Computed values

Task: estimate the PET-OMat-S (machine-learned potential) result for W at the Ti position in D022 titanium trialuminide (1 of 9 replaced).
Answer: substitution energy 0.77 eV

Task: estimate the GGA-PBEsol result for Nb at the Mo position in calcium molybdate in I4₁/amd, #141 (1 of 6 replaced).
Answer: substitution energy 1.04 eV

Task: estimate the HSE result for Hf substituting for Zr in MgZrPtAg in F-43m (1 in 8) (remark: doubtful: it includes the strain energy of another functional's geometry).
Answer: substitution energy 0.07 eV

Task: estimate the HSE result for Sb at the Pb position (site 2 of 3) in Pb4 Se1 Te3 in Pmmm, #47 (1 of 16 replaced) (remark: doubtful).
Answer: substitution energy 1.48 eV

Q: What does r²SCAN give for W at the Nb position in rock-salt niobium carbide in Fm-3m, #225 (1 of 16 replaced) (remark: doubtful)?
A: The substitution energy is 1.65 eV.

Q: What does GGA-PBEsol give for Mn at the Cu position in Cu1 Se3 Sr1 Y1 in Cmcm, #63 (1 of 6 replaced)?
A: The substitution energy is 0.94 eV.

Q: What does r²SCAN give for As at the N position (site 2 of 2) in Ca1 Ga1 Li1 N2 in P2₁/c, #14 (1 of 16 replaced)?
A: The substitution energy is 2.14 eV.

Task: estimate the r2SCAN+D3(BJ) result for As substituting for Se (next to 2 Pt and 1 Sn) in SnPtSe4 in C2/m (1 in 24).
Answer: substitution energy 1.02 eV

Task: estimate the GGA-PBEsol result for Cd at the Ga position in C2 Ga1 V4 in Cmcm, #63 (1 of 6 replaced).
Answer: substitution energy 1.84 eV

Q: What does HSE give for Cu at the Si position in zinc metasilicate in Ibam, #72 (1 of 8 replaced) (remark: doubtful: it includes the strain energy of another functional's geometry)?
A: The substitution energy is 11.27 eV.

Task: estimate the r²SCAN result for Cu at the Pt position in Ir3 Pt1 in I4/mmm, #139 (1 of 8 replaced).
Answer: substitution energy 0.12 eV

Task: estimate the GGA-PBEsol result for Se at the Te position in Ag3 Ba1 Te3 in R-3, #148 (1 of 12 replaced).
Answer: substitution energy -0.19 eV

Task: estimate the r2SCAN+SOC result for W at the Bi position in Bi2 Pd3 S2 in I2₁3, #199 (1 of 8 replaced) (remark: doubtful: it includes the strain energy of another functional's geometry).
Answer: substitution energy 3.47 eV

Q: What does r²SCAN give for As at the Al position in YAP (yttrium orthoaluminate) (1 of 8 replaced)?
A: The substitution energy is 7.95 eV.

Q: What does SevenNet-0 (machine-learned potential) give for S at the N position in C1 N1 Sc3 Sn1 in P-3m1, #164 (1 of 6 replaced)?
A: The substitution energy is 0.05 eV.

Q: What does MACE-MPA-0 (machine-learned potential) give for Al at the Hg position in mercury telluride in P3₂21, #154 (1 of 12 replaced)?
A: The substitution energy is -0.62 eV.

Task: estimate the r2SCAN+SOC result for La at the Y position in Cu1 Se2 Y1 in P2₁/c, #14 (1 of 8 replaced) (remark: doubtful: it includes the strain energy of another functional's geometry).
Answer: substitution energy -0.39 eV

Q: What does r²SCAN give for Hf at the Ca position (site 1 of 3) in Ca6 O1 Si2 in P2₁/c, #14 (1 of 24 replaced)?
A: The substitution energy is 1.78 eV.

Task: estimate the PET-OMat-S (machine-learned potential) result for Ga at the Ti position in A15 Ti₃Ir (1 of 24 replaced).
Answer: substitution energy -0.05 eV

Task: estimate the HSE result for Si substituting for Ga in defect stannite ZnGa2Se4 in I-42m (1 in 10) (remark: doubtful: it includes the strain energy of another functional's geometry).
Answer: substitution energy 2.23 eV

Task: estimate the r²SCAN result for Bi at the Hf position in Hf1 Se1 in I4₁md, #109 (1 of 18 replaced).
Answer: substitution energy 4.24 eV

Task: estimate the r²SCAN result for S at the Se position in Be1 Se2 Zn1 in P-4m2, #115 (1 of 16 replaced).
Answer: substitution energy -0.37 eV

Q: What does AM05 give for Ti at the Sr position in strontium stannate in Imma, #74 (1 of 8 replaced) (remark: doubtful: it includes the strain energy of another functional's geometry)?
A: The substitution energy is 2.55 eV.

Q: What does GGA-PBEsol give for Fe at the Ir position in Al4 Co1 Ir2 La1 in R-3m, #166 (1 of 8 replaced)?
A: The substitution energy is 1.72 eV.